monoclinic Sr<sub>2</sub>FeNbO<sub>6</sub> in C2/m, monoclinic by PBEsol (remark: not the ground state) -> density of states within about 0.2 eV of the Fermi level 0.173 states/eV per atom, spin polarisation near the Fermi level 16.50 %, largest spin moment on one atom 3.839 μB